DFT results

With DD-PBE0 on HSE06 geometries, we obtain for an interstitial N atom adjacent to a Nb atom occupying a Hf lattice site in baddeleyite-type HfO2 (charge +1, spin 1/2, about C1 symmetry, nucleus: Nb with 7 O at 1.98 to 2.29 Å and 1 N at 2.09 Å, part of the defect, 2.09 Å from the atom with the most spin) (remark: this charge is never the stable one) a ∫(ρ↑ − ρ↓) dV over the atom's Voronoi cell of -0.024 electrons.